First-principles data

Formula & Symmetry & Method & Remark & Result \\
\hline
NiLi₂O₂F & C2/m & r2SCAN+U & - & formation energy per atom -2.1 eV/atom \\
VFeH & Pmma & r2SCAN meta-GGA & - & density ρ 6.66 g cm⁻³; ΔE vs. competing phases 139 meV per atom; cohesive energy Ec 3.96 eV/atom; D(EF) 0.45 per eV per atom \\
TaHfN₂ & P6₃/mmc & DFT (PBE) & - & K0 296 GPa \\
SO₃ & Cc & r2SCAN+rVV10 & - & net spin moment 0.0 μ_B/atom \\
Er₄Ba₃O₉ & P3 & HSE06 hybrid DFT & 4f levels left out & computed min. direct gap 4.92 eV \\
LiBaFeSe3 & C2/m & r2SCAN+rVV10 & - & energy advantage of parallel spin alignment over the best alternative arrangement -241 meV per magnetic atom \\
VTiO₄ & Cmmm & r2SCAN+U & the magnetic order is undecided & max. atomic moment 0.85 μB; μ0M 0.19 T; energy advantage of parallel spin alignment over the best alternative arrangement 1 meV per magnetic atom \\
NH₄TiOF₃ & Pma2 & r2SCAN+rVV10 & - & density ρ 2.61 g cm⁻³; ΔE vs. competing phases 44 meV per atom; cohesive energy Ec 4.47 eV/atom \\